First-principles data

crystal, system, functional, Ta···F separation in the bond undergoing cleavage [Å], Mayer bond order (MBO) of the Ta–F bond being broken, forming Ge–F bond length [Å], MBO of the forming Ge–F bond
first-order saddle point along the gas-phase abstraction path from TaF5 + GeH3 to TaF4 + GeH3F, reaction path with spin multiplicity 2, ωB97X-D3(BJ), 2.17, 0.37, 1.92, 0.52